Calculated properties

1. orthorhombic VCuRb2S4 (Fddd), at 600 K: r2SCAN+rVV10 median mean free path Λ of thermal energy carriers 4.1 nm, median heat-carrier speed 1.9 km/s, median lifetime of heat-carrying phonons 2.2 ps
2. cubic GaRhFeTi (F-43m), at 300 K: r2SCAN meta-GGA median mean free path Λ of thermal energy carriers 30 nm, median heat-carrier speed 2.8 km/s, median lifetime of heat-carrying phonons 13 ps
3. monoclinic CoTi2O10P2 (P21/c), at 300 K: r2SCAN+U median mean free path Λ of thermal energy carriers 25 nm, median heat-carrier speed 3.5 km/s, median lifetime of heat-carrying phonons 6.6 ps
4. NaMnCrF6 (P321), at 600 K: r2SCAN+U median mean free path Λ of thermal energy carriers 9.4 nm, median heat-carrier speed 2.3 km/s, median lifetime of heat-carrying phonons 3.7 ps
5. SrMn(PO4)2 (P-3), at 300 K: r2SCAN+U median mean free path Λ of thermal energy carriers 2.8 nm, median heat-carrier speed 2.8 km/s, median lifetime of heat-carrying phonons 1.1 ps
6. orthorhombic TiCrYO5 (Pbam), at 300 K: r2SCAN+U median mean free path Λ of thermal energy carriers 30 nm, median heat-carrier speed 3.8 km/s, median lifetime of heat-carrying phonons 5.7 ps
7. orthorhombic GaScSr2O5, at 600 K: r2SCAN meta-GGA median mean free path Λ of thermal energy carriers 12 nm, median heat-carrier speed 3.0 km/s, median lifetime of heat-carrying phonons 3.1 ps
8. monoclinic Na2Ba2B10O19H2 (C2), at 600 K: r2SCAN meta-GGA median mean free path Λ of thermal energy carriers 7.2 nm, median heat-carrier speed 3.1 km/s, median lifetime of heat-carrying phonons 2.2 ps
9. tetragonal ScRa2O3F (I4mm), at 600 K: r2SCAN meta-GGA median mean free path Λ of thermal energy carriers 18 nm, median heat-carrier speed 2.1 km/s, median lifetime of heat-carrying phonons 7.3 ps
10. orthorhombic La4O4S3 (Amm2), at 600 K: r2SCAN meta-GGA median mean free path Λ of thermal energy carriers 17 nm, median heat-carrier speed 2.5 km/s, median lifetime of heat-carrying phonons 6.8 ps
11. trigonal Mg2BaSb2 (P-3m1), at 600 K: r2SCAN+rVV10 median mean free path Λ of thermal energy carriers 22 nm, median heat-carrier speed 1.9 km/s, median lifetime of heat-carrying phonons 12 ps
12. monoclinic barium metatantalate (C2/m), at 300 K: r2SCAN meta-GGA median mean free path Λ of thermal energy carriers 21 nm, median heat-carrier speed 2.4 km/s, median lifetime of heat-carrying phonons 9.9 ps
13. LuBiO3 (Pnma), at 600 K: r2SCAN meta-GGA median mean free path Λ of thermal energy carriers 13 nm, median heat-carrier speed 2.0 km/s, median lifetime of heat-carrying phonons 6.4 ps
14. trigonal BaGeIrO6 (P312), at 600 K: r2SCAN meta-GGA median mean free path Λ of thermal energy carriers 11 nm, median heat-carrier speed 2.5 km/s, median lifetime of heat-carrying phonons 4.7 ps
15. tetragonal Zr6Ba2BCl17 (I4/m), at 600 K: r2SCAN+rVV10 median mean free path Λ of thermal energy carriers 6.3 nm, median heat-carrier speed 1.6 km/s, median lifetime of heat-carrying phonons 3.9 ps
16. cubic BeHg3Te4 (P-43m), at 300 K: r2SCAN+rVV10 median mean free path Λ of thermal energy carriers 29 nm, median heat-carrier speed 1.3 km/s, median lifetime of heat-carrying phonons 16 ps